| compound | space group | case | functional | remark | result |
|---|---|---|---|---|---|
| aqueous conversion of [Pb(C3H4N2)2(H2O)2]²⁺ (distorted seesaw, singlet, ligand bound by 2 ring N, protonated at ring N ×2) to [Pb(C3H4N2)2(H2O)3]²⁺ (square pyramidal, singlet, ligand bound by 2 ring N, protonated at ring N ×2) | - | balanced by liquid water; ligand, in any protonation state: imidazole | ωB97M-V/SMD//B3LYP-D4 with no outer waters | not checked against measurements | standard Gibbs energy change at 25 °C 4.3 kJ/mol |
| Si grain-boundary diffusion in the (20-21)[1-210] symmetric tilt GB of HCP Ru | - | - | PBEsol | the same calculation in r2SCAN missed its lab check | activation energy including any defect formation (along [1-210]) 3.15 eV; activation energy including any defect formation (along [10-1-4]) 4.44 eV; activation energy in the easiest direction minus the bulk's -1.47 eV; activation energy in the easiest direction minus the bulk's, plus the segregation energy -2.15 eV |
| HfZrO4 (HZO) | #7 | Sc substitutional on Hf paired with a F substitutional on O, ordered alloy, lowest-energy configuration for each charge state | HSE06 | the supercell may bias an open shell's anisotropy; not checked against measurements | slope of the formation energy with tensile biaxial strain in the (001) plane (charge -1, Fermi level at the valence band top) -33 meV/%; slope of the formation energy with tensile strain under uniaxial stress along [100] (charge -1, Fermi level at the valence band top) 27 meV/% |
| Cl-modified α-Al2O3(0001) (O → 2 Cl, 5.1 nm⁻², from the bare surface) | - | recoil ejection of AlCl from the surface, kick along the outward normal to the group fragment of 1 Al and 1 Cl as a whole with ligands that it shared with its neighbours, which has 2 Al-O, 2 Al-Cl and 1 Cl-Al bonds to the surface and whose Al lies 4.32 Å below the highest atom, 1.37 nm² cell at 0 K | r2SCAN+rVV10 on r2SCAN geometries | not checked against measurements | frozen-atom removal energy (to take neutral fragment of 1 Al and 1 Cl far away with every atom frozen) 10.92 eV |
| Si(OH)3-GeH3 + H2SO5 reaction in water (Si–Ge bond oxidation, cluster model of SiGe) | - | microsolvated by 3 additional waters, 1 M etchant with its components preassociated, oxidation via a stepwise route | r2SCAN-D4/SMD//B3LYP-D4 | this method missed its lab check; the change with temperature is unreliable; ωB97M-V's barriers for Ge and SiGe are far above those from measured etch rates | log10 of the Eyring rate per bond in s⁻¹ (80 °C, 1 mol/L of preassociated etchant) 2.8; log10 of the Eyring rate per bond in s⁻¹ (130 °C, 1 mol/L of preassociated etchant) 3.0 |
| N on O's site in amorphous Ga-Zn oxide (Ga:Zn = 1:2) | - | - | DD-PBE0 | a learned potential made the glass; not checked against measurements, and a related check on crystals missed; a single hole may be bound too weakly | standard deviation over sites of the transition level (+1/0) 0.42 eV; standard deviation over sites of the transition level (0/-1) 0.36 eV; standard deviation over sites of the transition level above valence band (+1/0) 0.43 eV; standard deviation over sites of the transition level above valence band (0/-1) 0.39 eV |
| α-cristobalite SiO2(101) surface with 4.9 single silanol groups per nm² | - | band of the Si-O stretch of O bonded to Hf and Si (mixed with the Hf-O stretch of O bonded to Hf and Si; one mode per cell) at the reacting site before the step Hf-O-H* + ZnEt2 → Hf-O-ZnEt* + C2H6 (earlier: HfCl4 binds at O-H and loses Cl as HCl, then H2O replaces the grafted group's Cl with OH, releasing HCl (three times)), cell area 1.6 nm² | PBEsol | - | mean length of the stretching bonds 1.619 Å |
| a-InGaZnO (In:Ga:Zn = 1:4:1) | - | O atom (bonded to 2 In and 1 Ga; 3.26 Å from the defect) at interstitial H (charge +1; as a hydroxyl; nearest metals Ga at 2.4 Å, Ga at 2.4 Å, Ga at 2.8 Å, Zn at 3.0 Å and Ga at 3.1 Å) | LAK on r2SCAN geometries | such values missed their lab check; a learned potential made the glass | quadrupole coupling C_Q of ¹⁷O 6.07 MHz |
| Si vacancy with added H near the interface of SiO2 on Si(001) (model 3) | - | 3.4 Å on the silicon side of interface no. 1 | HISS | one site in one model; a nearby site is lower; a lower state of another sort isn't counted; includes a wider rearrangement of the stack; its rebonding leaves an atom further out short of a bond; not checked against measurements | binding energy (positive if bound) relative to a free H atom (charge 0 before and after) 3.09 eV; binding energy (positive if bound) relative to a free H atom (Fermi level at mid-gap of Si) 3.09 eV |
| the aqueous cleavage of the Si-N bond of Si(OH)2F-NHSiH3 (a cluster model of silicon nitride) by F⁻ with NH4⁺ | - | 3 further explicit waters, etchant at 1 mol/L, its parts already together, associative path | r2SCAN-D4/SMD//B3LYP-D4 | this method missed its lab check | Gibbs energy of the product complex relative to the separated reactants (25 °C) -31.3 kJ/mol |
| bixbyite Y2O3(111) fluorinated to 3.1 bridge-bonded F atoms nm⁻² | - | surface Y atom (bonded to 5 O, and to O of the adsorbate; 1.4 Å below the adsorbate-free surface's top heavy atom) beside reacted acetylacetone (enol) (split into C5H7O2 (on Y) and H (on O)), surface coverage 0.52 nm⁻² | r2SCAN ΔSCF on r2SCAN+rVV10 geometries | its lab check passed, but had no case like this; other products may be lower; less sure for a transition metal in a compound | core-level Y 3d5/2 binding-energy shift (relative to the substrate's own line) 0.46 eV; initial-state part of the Y 3d5/2 shift (relative to the substrate's own line) 0.47 eV; final-state (screening) part of the Y 3d5/2 shift (relative to the substrate's own line) -0.01 eV |
| Ge4S3Se | #2 | Pd substitutional on Ge, chemically ordered alloy, 2i lattice site, coordination shell of 2 S and 1 Se with mean radius 2.48 Å | HSE06 | less sure for a partly filled d or f shell | transition level above valence band (0/-1) 0.68 eV; transition level below conduction band (0/-1) 0.96 eV; transition level above valence band (-1/-2) 0.95 eV; transition level below conduction band (-1/-2) 0.69 eV |